Computed values

At the RPBE//rev-vdW-DF2 level, transfer of C2H5 from the Zn(Me-amd)(C2H5) adsorbate onto the Ni(111) surface, leaving Zn(Me-amd)* (Me-amd: N,N'-dimethylacetamidinate) (remark: this method puts whole depositions too far uphill) shows a reaction energy E_rxn, non-interacting separate adsorbates of -0.26 eV.
According to r²SCAN+rVV10//rev-vdW-DF2, MoF5* + H* → MoF4* + HF* on Mo/Si-terminated tetragonal MoSi2(110) (remark: this method puts whole depositions too far uphill) has a reaction energy E_rxn, non-interacting separate adsorbates of 0.28 eV.
According to r²SCAN on r²SCAN+rVV10 geometries, the reaction Hf-N + HCl → Hf-Cl + H-N of one molecule with one Hf-N bond in Hf2Si2O5N2 in the amorphous state (averaged over 3 representative bonds) (remark: the same calculation in r2SCAN+rVV10 missed its lab check on reaction energies; a learned potential made the glass; the search is unsure in glasses with a metal; many such bonds gave no path; at some sites the attacked bond doesn't fully break; at some sites it includes a lasting rearrangement of the glass) has an energy of reaction from the separated gas molecule and glass, negative when energetically favored of 0.92 eV.
At the r²SCAN+rVV10//rev-vdW-DF2 level, the reaction Ti(cyclo[CCHCHCHCH])(Cp)* → Ti(Cp)* + cyclo[CCHCHCHCH]* on Si/Ti-terminated Ti5Si3(0001) (remark: this method puts whole depositions too far uphill; run without spin, with rev-vdW-DF2's change with spin added; the program warned about an electronic state; an adsorbate's ring lies on the surface, and has nearly left its metal) shows a reaction energy E_rxn, non-interacting separate adsorbates of 0.02 eV.
At the r²SCAN+rVV10//rev-vdW-DF2 level, the reaction C2H2* → 2 CH* on Al-terminated D023-ZrAl3(110) (remark: not checked against measurements) shows a reaction energy E_rxn, non-interacting separate adsorbates of 0.02 eV.
According to rev-vdW-DF2, CHCHNH2(ads) → CHCHNH(ads) + H(ads) on CoSi2(110) with mixed Co/Si termination (remark: not checked against measurements) has a reaction energy E_rxn, non-interacting separate adsorbates of -0.48 eV.
According to rev-vdW-DF2, the reaction HCOOH* → COOH* + H* on Ru(0001) precovered with 4.9 C2H5 per nm² (1.02 nm² cell) (remark: not checked against measurements; the layer has a lower arrangement that the search missed; the search may have missed a lower arrangement of the layer) has a reaction energy E_rxn, non-interacting separate adsorbates of -0.75 eV.
According to PBE0-D3(BJ) on r²SCAN+rVV10 geometries, the reaction Zn-O + H2O → Zn-OH + H-O of one molecule with one Zn-O bond in ZnSnO3 in the amorphous state (one site chosen for a low-lying TS, bond length 2 Å, attacked Zn neighbors: 4 O, leaving O neighbors: 2 Zn + 1 Sn, angles to the bond: 97°, 125°) (remark: the same calculation in r2SCAN+rVV10 missed its lab check on reaction energies; a learned potential made the glass; other bonds change too; the search is unsure in glasses with a metal; includes a lasting rearrangement of the glass) has an energy of reaction from the separated gas molecule and glass, negative when energetically favored of 0.14 eV.
At the rev-vdW-DF2//r²SCAN+rVV10 level, the etch step (*Ge)2(*SiH)Ge• + Br2(g) → (*Ge)2(*SiH)GeBr + Br(g) (the dangling bond taking Br from Br2) on (100)-oriented Si0.5Ge0.5 with a 2×1 surface whose dimer atoms each carry one H (cell area 1.22 nm²) (remark: not checked against measurements; one random arrangement of the alloy; other bonds change too; the by-product is still bonded; without the halogen atom's spin-orbit coupling) shows a relative energy of the adsorbed product state (separated reactants = 0) of -2.21 eV.
According to HSE06-D3(BJ)//r²SCAN+rVV10, the reaction O-H* + O-SbCl2* → (O)2SbCl* + HCl (later ligand exchange; following O-H* + SbCl3 → O-SbCl2* + HCl; the grafted Sb is bonded to one O of the surface) on amorphous SiO2 with 4.1 OH per nm² (1.45 nm² cell) (remark: not checked against measurements; one patch of a glass that a learned potential made) has an energy change of reaction, final state = separated products of 0.87 eV, an energy change of reaction up to the adsorbed products of 0.41 eV and an energy cost of desorbing the gaseous product from the surface of 0.46 eV.
According to RPBE//rev-vdW-DF2, the surface reaction H2O_ads → OH_ads + H_ads on Mo(321) with 10.8 × 10¹⁴ cm⁻² of preadsorbed F (supercell area of 1.11 nm²) (remark: not checked against measurements) has a reaction energy E_rxn, non-interacting separate adsorbates of -0.48 eV.
According to HSE06-D3(BJ)//r²SCAN+rVV10, the etch step (*N)SiF3 + H(g) → *NH + SiF3(g) (H• breaking the last Si-N back bond, from the N side; once the site has reacted with 2 HF) on β-Si3N4(0001) at surface densities of 6.0 F nm⁻² and 6.0 NH nm⁻² (cell area 1.50 nm²) (remark: not checked against measurements) has an overall reaction energy (isolated reactants to isolated products) of 0.24 eV.
According to HSE06-D3(BJ)//r²SCAN+rVV10, the etch step (*N)(*O)2Si(NH2) + HF(g) → (*N)(*O)2SiF + NH3(g) (HF replacing NH2) on amorphous Si2N2O surface with 1.7 NH2/nm², 3.4 OH/nm² and 3.4 NH/nm² (at the Si atom initially bonded to two O (1.63, 1.64 Å) and two N (1.71, 1.72 Å), 1.71 Å bond cleaved, 1.18 nm² surface cell) (remark: not checked against measurements; its edge-sharing tetrahedra may be unusually reactive; one patch of a glass that a learned potential made; one site of one small amorphous model; the surface is metastable, as it has a lower form) has an overall reaction energy (isolated reactants to isolated products) of -0.83 eV, a relative energy of the adsorbed product state (separated reactants = 0) of -1.35 eV and an energy required to desorb the volatile reaction product of 0.52 eV.
At the RPBE//r²SCAN+rVV10 level, the etch step ClF3(g) → ClF (on 1 N) + 2 F (each on 1 Ga) (ClF3 breaking its Cl-F bond) on bare GaN(10-10) (0.99 nm² cell) (remark: not checked against measurements; the path was followed in a higher electronic state) shows an energy change on forming the product from the separated reactants of -3.72 eV.
At the rev-vdW-DF2 level, the reaction Rh(acac)(cod)* + O* → Rh(CH3C(O)CHC(CH2)O)(cod)* + OH* on Rh(100) (acac: acetylacetonate, cod: 1,5-cyclooctadiene) (remark: this method puts whole depositions too far uphill; a bond is so stretched that an adsorbate may be little more than its pieces) shows a reaction energy E_rxn, non-interacting separate adsorbates of -0.33 eV.
According to optB88-vdW//rev-vdW-DF2, the formation of SiHCl2* and Cl* from SiHCl3* on the Co/Si-terminated CoSi(100) slab with CH2CHCH2 preadsorbed at a surface density of 3.4 nm⁻² (supercell area of 1.17 nm²) (remark: not checked against measurements; the layer rearranges into a higher form than its reference, and a lower one may exist) has a reaction energy E_rxn, non-interacting separate adsorbates of -0.34 eV.
At the RPBE//rev-vdW-DF2 level, CH3N(CH2)CH3* → CH3N(CH2)CH2* + H* on the Al-terminated NiAl(100) surface (remark: not checked against measurements) shows a reaction energy E_rxn, non-interacting separate adsorbates of -0.51 eV.
At the r²SCAN+rVV10 level, the etch step *RuF4 + *F → RuF5(g) (the Ru is an adatom, and takes F from the terrace) on RuAl(110) with 1.0 F per nm² on its terrace (1.00 nm² cell) (remark: not checked against measurements; its electronic state is in doubt; r2SCAN+rVV10's magnetism here may be an artefact; the open-shell product is less sure) shows a reaction energy with the separated products as the final state of 6.61 eV and an E_des of the product from its lowest-energy adsorbed state found of 5.48 eV.
According to RPBE//r²SCAN+rVV10, the reaction CH3* + H* → CH4(g) (recombinative desorption) at facing atoms of two dimer rows (Ge-CH3 and Ge-H) on clean Ge(001)-(2×1) apart from the reaction site (2.56 nm² supercell) (remark: not checked against measurements) has an energy change of reaction, final state = separated products of -0.13 eV, an energy change of reaction up to the adsorbed products of -0.03 eV and an energy cost of desorbing the gaseous product from the surface of -0.10 eV.
According to optB88-vdW//rev-vdW-DF2, the reaction AlCl2* + CuI* → AlCl2I* + Cu* on Al/Cu-terminated θ-CuAl2(101) (remark: this method puts whole depositions too far uphill) has a reaction energy E_rxn, non-interacting separate adsorbates of -0.01 eV.
According to r²SCAN+rVV10//rev-vdW-DF2, the dissociation of adsorbed HCOOH into adsorbed HCOO and H on Ir(111) at an EtCp precoverage of 1.9 nm⁻² (supercell area of 1.61 nm²) (remark: not checked against measurements) has a reaction energy E_rxn, non-interacting separate adsorbates of -0.76 eV.
At the r²SCAN on r²SCAN+rVV10 geometries level, the reaction Ta-N + HCl → Ta-Cl + H-N of one molecule with one Ta-N bond in Ta3N5 in the amorphous state (one representative bond of length 2.12 Å between the attacked Ta (bound to 6 N) and the departing N (bound to 4 Ta, at 88°, 99° and 171° to the bond)) (remark: the same calculation in r2SCAN+rVV10 missed its lab check on reaction energies; a learned potential made the glass; other bonds change too; the search is unsure in glasses with a metal; the molecule splits at another bond first; the attacked bond doesn't fully break) shows an energy of reaction from the separated gas molecule and glass, negative when energetically favored of 1.87 eV.
At the RPBE//rev-vdW-DF2 level, the surface reaction CCHCHCHO_ads → CCHCHCO_ads + H_ads on single-crystal Pt(111) (remark: not checked against measurements) shows a reaction energy E_rxn, non-interacting separate adsorbates of -0.77 eV.
At the rev-vdW-DF2 level, the elementary step CH3CH2CH2CH3* → CH3CH2CH2CH2* + H* on the Si-terminated (210) surface of HfSi (cell with b < c < a) (remark: not checked against measurements) shows a reaction energy E_rxn, non-interacting separate adsorbates of 0.51 eV.
At the optB88-vdW//rev-vdW-DF2 level, the reaction Hf(NH2)CpCl* → Hf(HCl)Cp(NH)* on Hf/N-terminated HfN(100) (remark: this method puts whole depositions too far uphill) shows a reaction energy E_rxn, non-interacting separate adsorbates of 3.18 eV.
At the optB88-vdW//rev-vdW-DF2 level, the reaction SiH3CH3* → CH3* + SiH3* on Si-terminated C54-TiSi2(111) precovered with 17.6 Ti per nm² (1.36 nm² cell) (remark: not checked against measurements; the program warned about an electronic state; an adsorbed state may be short-lived; it may split as it lands) shows a reaction energy E_rxn, non-interacting separate adsorbates of -0.52 eV.
According to r²SCAN+rVV10//rev-vdW-DF2, the reaction Al(N(CH3)2)(dmap)* → Al(N(CH3)2)* + dmap* on Al-terminated Ni2Al3(10-11) (dmap: 1-dimethylamino-2-propoxide) (remark: this method puts whole depositions too far uphill) has a reaction energy E_rxn, non-interacting separate adsorbates of 0.20 eV.
At the r²SCAN+rVV10//rev-vdW-DF2 level, the reaction H2* → 2 H* on Ru/Si-terminated CsCl-type RuSi(110) precovered with 6.2 P per nm² (supercell area of 0.97 nm²) (remark: not checked against measurements) shows a reaction energy E_rxn, non-interacting separate adsorbates of -0.12 eV.
At the PBE0-D3(BJ) on r²SCAN+rVV10 geometries level, the reaction La-O + H2 → La-H + H-O of one molecule with one La-O bond in La2O3 in the amorphous state (one representative bond of length 2.86 Å between the attacked La (bound to 8 O) and the departing O (bound to 4 La, at 92°, 93° and 159° to the bond)) (remark: the same calculation in r2SCAN+rVV10 missed its lab check on reaction energies; a learned potential made the glass; other bonds change too; the search is unsure in glasses with a metal; the molecule falls apart with no barrier) shows an energy of reaction from the separated gas molecule and glass, negative when energetically favored of 0.20 eV.
According to RPBE//r²SCAN+rVV10, the etch step *Ta + *Cl → TaCl(g) (the Ta is an adatom, and takes Cl from the terrace) on Ta(110) bearing 0.8 terrace Cl per nm² (1.23 nm² supercell) (remark: not checked against measurements) has a ΔE to the adsorbed final state, prior to desorption of 0.27 eV and an energy change to the adsorbed product in its lowest-energy binding mode found of 0.46 eV.
At the r²SCAN+rVV10 level, the reaction Ge2H6(g) + H* → GeH3* + GeH4(g) (exchange with a surface group; the molecule's Ge atom gives one of its own H atoms to the leaving group, and takes the surface's) at a surface Sn atom next to Ge on H-covered Ge(001)-2×1 (2.56 nm² cell) (remark: not checked against measurements; the path's product lies well above the lowest) shows a reaction energy ΔE, separated reactants → separated products of 0.70 eV, an energy change from separated reactants to products still adsorbed on the surface of 0.53 eV and an energy cost of desorbing the gaseous product from the surface of 0.17 eV.
At the RPBE//rev-vdW-DF2 level, the reaction Si3H8* → SiH3SiHSiH3* + H* on Ni/Si-terminated NiSi(111) precovered with 1.9 (Cp) per nm² (1.54 nm² cell) (remark: not checked against measurements) shows a reaction energy E_rxn, non-interacting separate adsorbates of -1.40 eV.